| Formula | System | Method | Mean density of states in a window of roughly ±0.4 eV centred on E_F [states/eV per atom] |
|---|---|---|---|
| B8 AlP | iridium-for-aluminum substitution, 6.25% Ir substitution | r²SCAN | 0.111 |